Calculated properties

Crystal & Symmetry & Case & Method & Calculated band gap [eV] & measured \\
\hline
orthorhombic CaCd$_2$SSe$_2$ & Imm2, no. 44 & - & TPSS & 1.5 & - \\
kesterite Cu2ZnSiS4 & I-4 & lattice fixed to that of Cu2ZnGeS4 & DFT-PBEsol & 1.4 & unstrained Cu2ZnSiS4 (wurtz-stannite, Pmn21): band gap = 2.97 eV (300 K, indirect) \\